Calculated properties

Calculations on a Si atom (bonded to 2 C and 2 N, and to O of the surface) of intact adsorbed SiMe2(NMe2)2 on clean (0001) surface of hexagonal La2O3 (coverage = 0.83/nm2) with PBEsol ΔSCF on r2SCAN+rVV10 geometries (remark: its lab check passed, but had no case like this; a little less sure, as it converged slowly) yield a Si 2p3/2 binding energy (referenced to the vacuum level of the adsorbate-free surface, calibrated to one measured line) of 104.95 eV.
With optB86b-vdW on r2SCAN geometries, we obtain for indium diffusion by exchange with a vacancy in cubic ruthenium aluminide in Pm-3m (substituting for Al, as a complex with a vacant Al site) (remark: not checked against measurements; a structure wasn't relaxed in its final electronic state; the vacancy wasn't relaxed in its final electronic state; in the lowest pair an atom of Ru has filled the Al vacancy and left its own site empty) a binding energy of the solute–vacancy pair (positive values mean binding) of 0.44 eV.
With transition-state theory on rev-vdW-DF2//r2SCAN+rVV10, we obtain for the reaction O-H* + O-SiHMe2* → (O)2SiMe2* + H2 (later ligand exchange; following O-H* + SiH2Me2 → O-SiHMe2* + H2; the grafted Si is bonded to one O of the surface) on amorphous SiO2 with 4.1 OH per nm² (1.45 nm² cell) (remark: r2SCAN+rVV10 missed its lab check on barriers; one patch of a glass that a learned potential made) a log10 of k in 1/s for the activated step at a temperature of 100 °C of -7.6, a log10 of k in 1/s for the activated step at a temperature of 200 °C of -3.6, a log10 of k in 1/s for the activated step at a temperature of 300 °C of -1.1 and a log10 of k in 1/s for the activated step at a temperature of 400 °C of 0.7.
Calculations on the etch step (*Si)GeH3 + *Ge-H → *Si + *Ge + GeH4(g) (GeH4 leaving, with a neighbour's H; once the site has reacted with 2 H2) on Si0.5Ge0.5(100)-(2×1), with one H on each dimer atom (at the Ge that starts bonded to H at 1.53, H at 1.53, H at 1.54 and Si at 2.40 Å, whose 2.40 Å bond breaks, 1.22 nm² cell) with RPBE//r2SCAN+rVV10 (remark: r2SCAN+rVV10 missed its lab check on desorption; may include the relief of strain in an etched pit; one random arrangement of the alloy) yield a net energy change of the reaction ending in isolated products of 0.35 eV and a desorption energy E_des of the volatile product of -0.19 eV.